- amorphous In-Ga-Zn oxide (In:Ga:Zn = 1:3:2), Zn atom (bonded to 5 O at 1.97 to 2.20 Å), defect-free, quenched sample 6: r2SCAN with semicore states (remark: such values missed their lab check; a learned potential made the glass) C_Q (e²qQ/h) of ⁶⁷Zn 17.0 MHz
- (101)-oriented alpha-cristobalite SiO2 with 4.9 Q3 Si-OH surface sites per nm², band of the O-H stretch of weakly hydrogen-bonded OH bonded to Si (the lower in wavenumber of 2 such; 2 modes per cell) at the reacting site before the step O-H* + Mo(NMe2)4 → O-Mo(NMe2)3* + HNMe2, in-plane cell area of 1.6 nm²: PBEsol (remark: not checked against measurements; rough, from few k-points) IR intensity per cell summed over both in-plane directions 1100 km/mol
- β-Si3N4(0001), surface coverage 6.0 NH2 nm⁻² and 6.0 NH nm⁻², reaction N-H* + Sb(NMe2)3 → N-Sb(NMe2)2* + HNMe2 (first ligand exchange), A = 1.50 nm² per surface cell: r2SCAN+rVV10 Bader charge of the reacting H atom at the transition state 0.49 e, Bader charge of the reacting Sb atom at the transition state 1.62 e
- amorphous In-Ga-Zn oxide (In:Ga:Zn = 2:3:1), In atom (bonded to 5 O; 3.24 Å from the defect) at an O vacancy holding one H (charge +1; as H on metal; the missing O was bonded to 1 In, 1 Ga and 1 Zn; nearest metals In at 1.7 Å, Zn at 2.1 Å, Ga at 2.4 Å, In at 3.2 Å and In at 3.4 Å): HSE06 on r2SCAN geometries (remark: such values missed their lab check, which had only other elements; a learned potential made the glass; includes a lasting rearrangement of the glass) C_Q(¹¹⁵In) -140 MHz
- Cu (Fm-3m), solute Ge on the (111) surface, unreconstructed, with the A step (close-packed, with a square microfacet), on the vicinal (557) surface with terraces 12.4 Å wide, one Ge per 7.6 Å of step, with Ge in place of a step-edge Cu atom: PBEsol (remark: converged only to about 0.04 eV) change in work function (Φ − Φ_clean) 0.09 eV
- amorphous In2O3, O atom (bonded to 4 In; 3.45 Å from the defect) at an O vacancy with one H 3.3 Å away (charge -1; as H on metal; the missing O was bonded to 3 In; the metals nearest to the vacant site are In at 1.4 Å, In at 1.9 Å, In at 2.3 Å, In at 3.1 Å and In at 3.8 Å): LAK on r2SCAN geometries (remark: such values missed their lab check; a learned potential made the glass; metals trap two of the electrons, and in HSE06 such forms are almost never as stable as charge +1) ¹⁷O quadrupolar coupling constant C_Q 3.41 MHz
- rutile SnO2, aluminum dopant on a tin site, μ_tot(q = +1) = 2 μB, μ_tot(q = 0) = 1 μB: HISS (remark: from an extrapolated curve; such barriers missed their lab check, and real ones can be far lower) classical electron-capture energy barrier from the crossing of the configuration-coordinate curves, initial charge +1 0.47 eV
- A-type La2O3, aluminum–nitrogen complex (Al_La–N_O), net charge +2, oxygen site of coordination number 4, defect symmetry C1: HSE06 at r2SCAN's lattice d(N–O) at the defect 1.361 Å, average distance between the defect Al atom and 3 neighboring O atoms 1.783 Å
- interstitial Ge in amorphous TaC, initially placed in the largest voids and relaxed, averaged over sites: PBEsol on r2SCAN geometries (remark: not checked against measurements; a learned potential made the glass; an estimate, as the glass settled further at some sites; the glass settled further at some sites) solution energy relative to bulk Ge 0.40 eV
- unimolecular decomposition of HfCl4(CO)(g) to HfCl3(CO)(g) and Cl(g): CCSD(T)//ωB97X-D3(BJ) (remark: not checked against measurements) D_0 4.78 eV
- clean Pt(111), recoil ejection of Pt from the surface, surface-normal outward recoil of the topmost Pt (9 Pt-Pt bonds to the surface), lateral cell 0.80 nm², 0 K: r2SCAN+rVV10 on r2SCAN geometries (remark: the same calculation in r2SCAN missed its lab check on differences between elements' cohesive energies; r2SCAN probably overstates the slab's magnetism) neutral Pt removal energy at frozen geometry 7.49 eV
- a-InZnO (In:Zn = 1:3), O atom (bonded to 4 Zn; 2.95 Å from the defect) at interstitial H (charge -1; as a hydroxyl; nearest metals Zn at 2.5 Å, Zn at 2.6 Å, Zn at 2.7 Å, Zn at 2.7 Å and Zn at 2.8 Å): r2SCAN (remark: such values missed their lab check; a learned potential made the glass; it may ionize in a larger cell; metals trap two of the electrons, and in HSE06 such forms are almost never as stable as charge +1; includes a lasting rearrangement of the glass; the sign means little, as η is near 1) ¹⁷O quadrupolar coupling constant C_Q -1.34 MHz, electric-field-gradient (EFG) asymmetry η 0.97